Computed values

Within r²SCAN+rVV10, orthorhombic GaAl₄Sb₅ (gallium aluminum antimonide) [Imm2, no. 44] is found to have a static permittivity εs in the screened Coulomb potential of a point charge of 12.2.